Calculations on the etch step (*CH2)Si(CH3)3 + HF(g) + H2O(g) → *CH3 + H2O(g) + SiF(CH3)3(g) (HF breaking the last Si-C back bond, with H2O as the proton's relay) on hydroxylated α-cristobalite SiO2(101) (4.9 OH/nm², single silanols) (periodic slab with a lateral area of 1.63 nm²) with rev-vdW-DF2//r²SCAN+rVV10 (remark: r2SCAN+rVV10 missed its lab check on barriers) yield an activation energy Ea with respect to the adsorbed reactant state of 1.51 eV, a ΔE‡ measured from the separated reactants of 0.14 eV, an E(TS) − E(adsorbed products) of 2.13 eV and an effective barrier (largest energy rise from an earlier to a later state along the pathway, including desorption) of 1.51 eV.
With HSE06-D3(BJ)//r²SCAN+rVV10, we obtain for the etch step (*N)2(*NH)Si(NH2) + HF(g) + HF(g) → (*N)2(*NH)SiF + HF(g) + NH3(g) (HF replacing NH2, with a second HF as the proton's relay) on β-Si3N4 (0001) slab with 6.0 surface NH2 and 6.0 surface NH per square nanometer (lateral cell area of 1.50 nm²) (remark: r2SCAN+rVV10 missed its lab check on barriers; a higher saddle may lie on the way; the saddle covers only a later part of the step) an energy barrier from the adsorbed state of 1.21 eV.